Calculated properties

With r2SCAN, we obtain for MgZr2Cu6 [P6/mmm] a G of 37.1 GPa, an E of 100 GPa, a Poisson's ratio ν of 0.35, a crystal density of 7.29 g/cm³, an inverse volume compressibility of 104 GPa and a universal anisotropy index A^U of 0.36.

With r2SCAN, we obtain for Ca2Au2InGa3 [Cm] a G of 41.3 GPa, an E of 104 GPa, a Poisson's ratio ν of 0.26, a crystal density of 8.05 g/cm³, an inverse volume compressibility of 70.6 GPa and a universal anisotropy index A^U of 0.33.

Calculations on La2NiGeN [P21/m] with r2SCAN yield a G of 35.7 GPa, an E of 94.4 GPa, a Poisson's ratio ν of 0.32, a crystal density of 6.72 g/cm³, an inverse volume compressibility of 87.4 GPa and a universal anisotropy index A^U of 0.51.

Calculations on Sc3Ni2Si4 [Pnma] with r2SCAN yield a G of 79.0 GPa, an E of 197 GPa, a Poisson's ratio ν of 0.25, a crystal density of 4.40 g/cm³, an inverse volume compressibility of 128 GPa and a universal anisotropy index A^U of 0.16.

Calculations on Zr3TiBi2 [Immm] with r2SCAN yield a G of 27.8 GPa, an E of 76.4 GPa, a Poisson's ratio ν of 0.38, a crystal density of 8.92 g/cm³, an inverse volume compressibility of 101 GPa and a universal anisotropy index A^U of 4.4.

With r2SCAN, we obtain for SrCaMg2Sn2 [P3m1] a G of 30.9 GPa, an E of 73.1 GPa, a Poisson's ratio ν of 0.18, a crystal density of 4.04 g/cm³, an inverse volume compressibility of 36.4 GPa and a universal anisotropy index A^U of 0.52.

With r2SCAN+rVV10, we obtain for As2OS2 [P1] a G of 13.1 GPa, an E of 32.2 GPa, a Poisson's ratio ν of 0.23, a crystal density of 3.70 g/cm³, an inverse volume compressibility of 17.9 GPa and a universal anisotropy index A^U of 3.3.

With r2SCAN, we obtain for SrPd2P2 [P4/mmm] a G of 43.1 GPa, an E of 113 GPa, a Poisson's ratio ν of 0.31, a crystal density of 6.73 g/cm³, an inverse volume compressibility of 99.6 GPa and a universal anisotropy index A^U of 0.30.

Calculations on CuIr2O6 [P42/mnm] with r2SCAN yield a G of 83.0 GPa, an E of 223 GPa, a Poisson's ratio ν of 0.35, a crystal density of 9.70 g/cm³, an inverse volume compressibility of 238 GPa and a universal anisotropy index A^U of 3.4.

Calculations on Ba3Zn9Al2 [Immm] with r2SCAN yield a G of 17.9 GPa, an E of 46.6 GPa, a Poisson's ratio ν of 0.30, a crystal density of 5.46 g/cm³, an inverse volume compressibility of 34.7 GPa and a universal anisotropy index A^U of 2.2.

Calculations on Y3Al2Ge2 [Immm] with r2SCAN yield a G of 58.9 GPa, an E of 142 GPa, a Poisson's ratio ν of 0.20, a crystal density of 4.90 g/cm³, an inverse volume compressibility of 78.6 GPa and a universal anisotropy index A^U of 0.32.

With r2SCAN+rVV10, we obtain for AlS (aluminium monosulfide) [R-3m] a G of 21.0 GPa, an E of 52.5 GPa, a Poisson's ratio ν of 0.25, a crystal density of 2.24 g/cm³, an inverse volume compressibility of 28.6 GPa and a universal anisotropy index A^U of 3.4.

With r2SCAN, we obtain for Li4OsH6 [R-3c] a G of 23.6 GPa, an E of 49.8 GPa, a Poisson's ratio ν of 0.06, a crystal density of 3.80 g/cm³, an inverse volume compressibility of 18.7 GPa and a universal anisotropy index A^U of 1.5.

Calculations on C20H14MnO10 [P-1] with r2SCAN+rVV10 yield a G of 9.6 GPa, an E of 25.1 GPa, a Poisson's ratio ν of 0.30, a crystal density of 1.86 g/cm³, an inverse volume compressibility of 18.3 GPa and a universal anisotropy index A^U of 5.8.

With r2SCAN, we obtain for Ba4Zn3Ga2 [C2/m] a G of 12.8 GPa, an E of 32.7 GPa, a Poisson's ratio ν of 0.28, a crystal density of 5.24 g/cm³, an inverse volume compressibility of 24.4 GPa and a universal anisotropy index A^U of 1.2.

With r2SCAN, we obtain for SrLaInO4 [Pca21] a G of 46.1 GPa, an E of 123 GPa, a Poisson's ratio ν of 0.33, a crystal density of 6.15 g/cm³, an inverse volume compressibility of 118 GPa and a universal anisotropy index A^U of 0.29.

Calculations on Rh4ZnAl3 [Pmmm] with r2SCAN yield a G of 114 GPa, an E of 290 GPa, a Poisson's ratio ν of 0.27, a crystal density of 8.78 g/cm³, an inverse volume compressibility of 211 GPa and a universal anisotropy index A^U of 0.03.

Calculations on V2Mo5 [C2/m] with r2SCAN yield a G of 106 GPa, an E of 278 GPa, a Poisson's ratio ν of 0.32, a crystal density of 9.26 g/cm³, an inverse volume compressibility of 253 GPa and a universal anisotropy index A^U of 0.46.

Calculations on Y3Au [Pnma] with r2SCAN yield a G of 21.4 GPa, an E of 56.5 GPa, a Poisson's ratio ν of 0.32, a crystal density of 6.62 g/cm³, an inverse volume compressibility of 51.1 GPa and a universal anisotropy index A^U of 0.42.

Calculations on Ru2GaB [Cmcm] with r2SCAN yield a G of 127 GPa, an E of 329 GPa, a Poisson's ratio ν of 0.29, a crystal density of 9.93 g/cm³, an inverse volume compressibility of 264 GPa and a universal anisotropy index A^U of 0.04.

Calculations on beta-copper(II) diphosphate with r2SCAN yield a G of 49.4 GPa, an E of 128 GPa, a Poisson's ratio ν of 0.29, a crystal density of 4.12 g/cm³, an inverse volume compressibility of 82.7 GPa and a universal anisotropy index A^U of 3.9. When Cu2P2O7 (C2/c) is measured, the density is 4.15 g/cm³.

Calculations on LaCo6As4 [P-6m2] with r2SCAN yield a G of 76.1 GPa, an E of 184 GPa, a Poisson's ratio ν of 0.21, a crystal density of 8.50 g/cm³, an inverse volume compressibility of 103 GPa and a universal anisotropy index A^U of 0.11.

Calculations on Zr5TaSi4 [P4/m] with r2SCAN yield a G of 103 GPa, an E of 252 GPa, a Poisson's ratio ν of 0.22, a crystal density of 6.85 g/cm³, an inverse volume compressibility of 149 GPa and a universal anisotropy index A^U of 0.23.

Calculations on La3ZnAl2 [P-3m1] with r2SCAN yield a G of 27.5 GPa, an E of 69.5 GPa, a Poisson's ratio ν of 0.26, a crystal density of 5.40 g/cm³, an inverse volume compressibility of 48.8 GPa and a universal anisotropy index A^U of 1.3.